Calculated properties

Q: What does PBEsol give for KNaCl2 [P-3m1]?
A: The hole effective mass (harmonic mean over directions) is 1.480 mₑ.

Q: What does GFN1-xTB (tight binding) give for MoWS4 [R3m] (under biaxial strain of +1.5% in the (0001) plane) (remark: doubtful: it relaxed to a cell whose proportions differ from the given one's by over 8%)?
A: The hole effective mass (harmonic mean over directions) is 0.610 mₑ, the energy relative to the unstrained structure is 5.039 meV per atom and the mean in-plane stress (negative in compression) is 3.060 GPa.

Task: estimate the RPBE result for Al5PAs4 [R3m] (under biaxial strain of +1% in the (0001) plane).
Answer: hole effective mass (harmonic mean over directions) 0.267 mₑ

Q: What does PBE give for Cd8SSe7 [Pm] (sheared by +4.5% between the [100] and [001] axes)?
A: The hole effective mass (harmonic mean over directions) is 0.227 mₑ.

Task: estimate the LDA result for ZrHfS3Se [P3m1].
Answer: hole effective mass (harmonic mean over directions) 0.280 mₑ

Task: estimate the PBEsol result for In4Cl3Br [P4/mmm] (at 4.5 GPa) (remark: doubtful: the gap is so narrow that the bands may be inverted).
Answer: hole effective mass (harmonic mean over directions) 0.075 mₑ

Task: estimate the LDA result for zinc metasilicate (ZnSiO3) [C2/m] ([010] axis strained uniaxially by +1%).
Answer: hole effective mass (harmonic mean over directions) 1.838 mₑ, energy relative to the unstrained structure 0.924 meV per atom and uniaxial tensile stress (negative in compression) 3.197 GPa

Task: estimate the GLLB-SC result for 1T-hafnium(IV) sulfide [P-3m1].
Answer: hole effective mass (harmonic mean over directions) 0.739 mₑ